DFT results

DFT-LDA run on orthorhombic YPdGa2 intermetallic in Cmcm, neutral antisite Y on the Pd sublattice (Y_Pd), 32-atom cell, μi = μi(pure element) (remark: doubtful: it includes the strain energy of another functional's geometry) finished: defect formation enthalpy ΔHf = 2.4 eV
WC run on rhombohedral Sc4Rh2CuZn intermetallic in R-3m, (10-10) slab, 3.9 Å thin film finished: electron work function = 2.6 eV
hybrid DFT (HSE06) run on tetragonal tungsten molybdenum silicide (WMo4Si3) in I4/mcm, (101) slab, 8.7 Å thin film (remark: doubtful: it includes the strain energy of another functional's geometry) finished: γ_surf = 2.5 J/m2
hybrid DFT (HSE06) run on monoclinic CaYIr2Ga intermetallic in C2, neutral Ga vacancy (V_Ga), 35-atom cell, μi = μi(pure element) (remark: doubtful: it includes the strain energy of another functional's geometry) finished: defect formation enthalpy ΔHf = 2.9 eV
DFT-LDA run on hexagonal HfCu2Al intermetallic in P63/mmc, Si-for-Al substitution (Si_Al), 1/8 substitution (remark: doubtful: it includes the strain energy of another functional's geometry) finished: energy of substitution = -0.1 eV
DFT (r2SCAN) run on orthorhombic SrRh2SiGe in Cmme, Al-for-Si substitution (Al_Si), 1/6 substitution finished: D(E) averaged from about 0.4 eV below to about 0.4 eV above EF = 0.442 states/eV per atom
r2SCAN+rVV10 run on tetragonal copper chromium selenide (CuCr5Se8) in I-4m2, neutral Cr vacancy (V_Cr) (6-fold site), supercell size: 28 atoms finished: D(E) averaged from about 0.4 eV below to about 0.4 eV above EF = 0.334 states/eV per atom, spin polarisation of the electronic states near the Fermi level = 67.66 %, total spin moment per cell = 24.01 Bohr magnetons, largest on-site spin moment = 3.224 Bohr magnetons
PBEsol+SOC run on tetragonal MgSc2Sn2 intermetallic in P4/mbm finished: D(E) averaged from about 0.4 eV below to about 0.4 eV above EF = 0.528 states/eV per atom
hybrid DFT (HSE06) run on Y2PtAl6Ge4 in R-3m, As substituting for Ge (7-fold site), 1 in 16 finished: D(E) averaged from about 0.4 eV below to about 0.4 eV above EF = 0.216 states/eV per atom
DFT (PBEsol) run on hcp Ag in P63/mmc, substitutional Li atom (Li_Ag), dopant: Li, 4.17% (remark: doubtful) finished: D(E) averaged from about 0.4 eV below to about 0.4 eV above EF = 0.241 states/eV per atom
DFT (PBEsol) run on cubic titanium niobium nitride (Ti3NbN4) in Pm-3m, Ta-for-Nb substitution (Ta_Nb), 1/4 substitution finished: D(E) averaged from about 0.4 eV below to about 0.4 eV above EF = 0.432 states/eV per atom
optPBE-vdW run on orthorhombic yttrium nickel arsenide (Y5Ni2As) in Fmmm finished: D(E) averaged from about 0.4 eV below to about 0.4 eV above EF = 0.930 states/eV per atom
hybrid DFT (HSE06) run on Mg2GeO4 in Pbam, (010) surface, 9.0 Å film finished: theoretical band gap = 5.1 eV; vs measured: Mg2GeO4 (spinel, Fd-3m): optical gap 5.1 eV (film, spectroscopic ellipsometry)
DFT (r2SCAN) run on orthorhombic Ti4GeN2 in Cmcm, In-for-Ge substitution (In_Ge), 1/6 substitution finished: D(E) averaged from about 0.4 eV below to about 0.4 eV above EF = 0.477 states/eV per atom
DFT (r2SCAN) run on Ni2InGa2 intermetallic, thin (10-10)-oriented layer, ~11 Å thick, indexed on the ordered crystal's axes, outermost Ga replaced by Zn finished: D(E) averaged from about 0.2 eV below to about 0.2 eV above EF = 0.460 states/eV per atom
DFT (r2SCAN) run on tetragonal titanium tantalum silicide (Ti2TaSi2) in P4/mbm, (100) slab, 10.0 Å thin film finished: theoretical band gap = 0.0 eV
DFT (r2SCAN) run on tetragonal Ti5Fe4Ga intermetallic in P4/mmm, (101) slab, 8.6 Å thin film finished: electron work function = 3.8 eV
MACE-MPA-0 (machine-learned potential) run on trigonal iron aluminum germanide (FeAl6Ge2) in P31m, Pb-for-Ge substitution (Pb_Ge), 1/12 substitution finished: energy of substitution = 1.1 eV
hybrid DFT (HSE06) run on hexagonal WRu5 intermetallic in P-62m finished: theoretical band gap = 0.0 eV
DFT (PBEsol) run on cubic Mn4Co5Cu3Al4 intermetallic in P-43m finished: magnetic moment = 1.0 μ_B/atom
DFT (r2SCAN) run on Nb5Pt4Cu in P4/mmm, (110) surface, 3.9 Å film finished: γ_surf = 2.3 J/m2
MACE-MPA-0 (machine-learned potential) run on monoclinic nickel tin antimonide (Ni3Sn2Sb2) in Cm (remark: without LO-TO splitting) finished: maximum zone-center phonon frequency (no LO-TO splitting) = 220 1/cm
vdW-DF3-opt2 run on monoclinic In2SnGeO7 in Cm (remark: doubtful: it includes the strain energy of another functional's geometry) finished: energy of mixing ΔE_mix (reference states: In2Ge2O7 and In2Sn2O7, both in space group C2/m) = -8.294 meV atom⁻¹
hybrid DFT (HSE06) run on HfCr3 in C2/m, Sc substituting for Hf (16-fold site), 1 in 9 finished: energy of substitution = 0.7 eV
HSE12s run on orthorhombic hafnium molybdenum germanide (HfMoGe) in Pnma, (100) slab, 13.9 Å thin film finished: D(E) averaged from about 0.2 eV below to about 0.2 eV above EF = 0.427 states/eV per atom
DFT (PBEsol) run on double perovskite Ca2CoTeO6, Sr-for-Ca substitution (Sr_Ca), 1/8 substitution finished: energy of substitution = 0.3 eV
HISS run on tetragonal yttrium iron palladium silicide (YFePdSi2) in I-4m2 finished: theoretical band gap = 0.0 eV
DFT (r2SCAN) run on cubic indium bismuth antimonide (In4BiSb3) in P-43m finished: mean atomic volume = 36 Å³ per atom
DFT (r2SCAN) run on InGa6As7 in Imm2, Sb substituting for As (site 4 of 4), 1 in 14 finished: lattice parameter a = 4.074 Å, b-axis lattice constant = 28.52 Å, c = 5.763 Å, average distance from the impurity site to the 4 nearest atoms = 2.608 Å, ΔV/V (per-atom volumes) = 1.750 %
SevenNet-l3i5 (machine-learned potential) run on rhombohedral aluminum telluride (Al2Te3) in R-3 finished: mean atomic volume = 27 Å³ per atom
DFT (r2SCAN) run on orthorhombic PdAu4Al intermetallic in Amm2, (010) slab, 8.0 Å thin film finished: electron work function = 4.8 eV
HSEsol run on trigonal cadmium cobalt fluoride (CdCo2F6) in P-31m, (10-10) slab, 13.4 Å thin film finished: electron affinity χ = 3.4 eV